Calculated properties

Ga2SiSe [I-42d] by DFT (r2SCAN) => E(VB) − E(VB−1) 0.00 eV
MgTe [I4/m] by r²SCAN+rVV10 (remark: elastically unstable) => crystal density 3.23 g cm⁻³; vs experimental value: MgTe (wurtzite, P63mc): density = 3.86 g/cm³ (calculated (X-ray) density)